DFT results

With B3LYP-D4/C-PCM, we obtain for the intermediate in the aqueous cleavage of the B-F bond of [B(OH)2F-F]⁻ by water (3 further explicit waters, in pure water, dissociative path; at this point: with the bond broken and nothing in its place) an internuclear distance of the scissile B–F bond to the leaving group of 3.442 Å.

With B3LYP-D4/C-PCM, we obtain for the first transition state in the aqueous cleavage of the B-F bond of [B(OH)2F-F]⁻ by water (3 further explicit waters, in pure water, dissociative path; at this point: B-F breaks) an internuclear distance of the scissile B–F bond to the leaving group of 2.180 Å and an imaginary frequency (absolute value) of 132 cm-1.

With ωB97X-D3(BJ), we obtain for the MoF6 + BCl3 → MoClF5 + BCl2F ligand-exchange transition state in the gas phase (step 1 of 2 along the singlet reaction coordinate) a d(B–F) for the bond formed by the reaction of 1.90 Å and a B-F MBO (bond formed on reaction) of 0.30.

Calculations on gaseous BF2Cl⁻ (doublet, anion of: chlorodifluoroborane) with ωB97X-D3(BJ) (remark: the ion is at best metastable) yield a r(B-F) (center to ligand) of 1.388 Å, a distance between B and Cl of 1.931 Å, a Cl–B–F angle of 110 deg and an angle F-B-F of 112 deg.

With PBE0-D3(BJ), we obtain for gaseous BFCl2 a central-atom-to-ligand B-F distance of 1.310 Å, a central-atom-to-ligand B-Cl distance of 1.739 Å, a q_IAO of the central B of 0.47 e and a net Bader charge on the B center of 2.23 e.

With ωB97X-D3(BJ), we obtain for gaseous BF(OH)⁻ (singlet, anion of: fluoro(hydroxo)boron) a distance between B and F of 1.389 Å, a distance between B and O of 1.414 Å and a F–B–O angle of 107 deg.

Calculations on gaseous BFBr2⁻ (doublet, anion of: dibromofluoroborane) with ωB97X-D3(BJ) yield a distance between B and F of 1.369 Å, a r(B-Br) (center to ligand) of 2.063 Å, an angle Br-B-Br of 110 deg and a Br–B–F angle of 111 deg.

Calculations on the transition state of the gas-phase protolysis BF3 + HCl → BClF2 + HF (singlet path) with ωB97X-D3(BJ) yield a d(B–F) of the breaking bond of 1.55 Å, a MBO(B–F) for the breaking bond of 0.68, a d(H–Cl) of the breaking bond of 1.57 Å, a MBO(H–Cl) for the breaking bond of 0.48, an interatomic distance R(B-Cl) of the incipient bond of 2.02 Å and a BO_Mayer(B–Cl) of the forming bond of 0.77.

Calculations on the intermediate in the aqueous cleavage of the B-F bond of [B(OH)2F-F]⁻ by acid hydrolysis with H3O⁺ (3 further explicit waters, etchant at 1 mol/L, dissociative path; at this point: with the bond broken and nothing in its place) with B3LYP-D4/C-PCM yield an internuclear distance of the scissile B–F bond to the leaving group of 4.676 Å.

Calculations on gaseous BF3(NH3) (name: amminetrifluoroboron) with ωB97X-D3(BJ) yield a r(B-F) (center to ligand) of 1.375 Å, a distance between B and N of 1.684 Å, an angle F-B-F of 114 deg and a F–B–N angle of 104 deg.

Calculations on an intermediate of the gas-phase ligand exchange AlF3 + BCl3 → AlClF2 + BCl2F (singlet, with both the old and the new bonds) with ωB97X-D3(BJ) yield a d(B–F) for the bond formed by the reaction of 1.51 Å and a B-F MBO (bond formed on reaction) of 0.69.

Calculations on gaseous [BFCl2]2 with PBE0-D3(BJ) yield a central-atom-to-ligand B-F distance of 1.309 Å, a central-atom-to-ligand B-Cl distance of 1.744 Å, a q_IAO of the central B of 0.46 e, a net Bader charge on the B center of 2.23 e and a distance between the two central atoms of 3.791 Å.

Calculations on gaseous BF3(PMe3) (name: trifluoro(trimethylphosphine)boron) with ωB97X-D3(BJ) yield a r(B-F) (center to ligand) of 1.385 Å, a distance between B and P of 2.040 Å, an angle F-B-F of 113 deg, a smallest F–B–P bond angle of 105 deg and a max. bond angle F-B-P of 106 deg.

With ωB97X-D3(BJ), we obtain for the exchange reaction BF3(g) + AlCl3(g) → BClF2(g) + AlCl2F(g) a length of the reacting B–F bond in the first reactant of 1.32 Å, a Mayer bond order (MBO) of the reactive B–F bond in the first reactant of 1.25, a net charge on the B atom in reactant 1 by Hirshfeld partitioning of 0.43 e, a separation between the Al and Cl atoms of the second reactant's reacting bond of 2.07 Å, a Mayer bond order of the second reactant's reacting aluminum–chlorine bond of 1.27 and an Al Hirshfeld charge (reactant 2) of 0.54 e.

With ωB97X-D3(BJ), we obtain for gaseous BF(OH)⁺ (singlet, cation of: fluoro(hydroxo)boron) a distance between B and F of 1.243 Å, a distance between B and O of 1.242 Å and a F–B–O angle of 175 deg.

With PBE0-D3(BJ), we obtain for gaseous BF a central-atom-to-ligand B-F distance of 1.263 Å, a q_IAO of the central B of 0.26 e and a net Bader charge on the B center of 0.90 e.

With ωB97X-D3(BJ), we obtain for the reactant-side complex (gas-phase ligand exchange, IrF6 + BCl3 → IrClF5 + BCl2F) (quartet state) a d(B–F) for the bond formed by the reaction of 1.42 Å and a B-F MBO (bond formed on reaction) of 0.85.

Calculations on the transition state of the gas-phase ligand exchange BF3 + BCl3 → BClF2 + BCl2F (singlet path, step 1 of 2) with ωB97X-D3(BJ) yield a d(B–F) for the bond formed by the reaction of 1.65 Å and a B-F MBO (bond formed on reaction) of 0.56.

With ωB97X-D3(BJ), we obtain for an intermediate of the gas-phase ligand exchange AlF3 + BH3 → AlHF2 + BH2F (singlet, with both the old and the new bonds) a d(B–F) for the bond formed by the reaction of 1.60 Å and a B-F MBO (bond formed on reaction) of 0.51.

With r²SCAN, we obtain for the B-F pair (interstitial B and F on Cu's site) in Cu (space group Fm-3m) (108-site supercell) a B–F distance in the lowest-energy configuration found of 1.42 Å.

Calculations on an intermediate of the gas-phase ligand exchange BF3 + AlCl3 → BClF2 + AlCl2F (singlet, with both the old and the new bonds) with ωB97X-D3(BJ) yield a B-F bond length (bond that breaks during the reaction) of 1.50 Å, a bond order (Mayer) of the B–F bond broken on going from reactants to products of 0.68, an Al-Cl bond length (bond that breaks during the reaction) of 2.21 Å, a bond order (Mayer) of the Al–Cl bond broken on going from reactants to products of 0.79, a d(B–Cl) for the bond formed by the reaction of 2.08 Å and a B-Cl MBO (bond formed on reaction) of 0.63.

Calculations on gaseous BF2I (name: difluoroiodoborane) with ωB97X-D3(BJ) yield a r(B-F) (center to ligand) of 1.316 Å, a distance between B and I of 2.116 Å, an angle F-B-F of 119 deg, a smallest F–B–I bond angle of 120 deg and a max. bond angle F-B-I of 121 deg.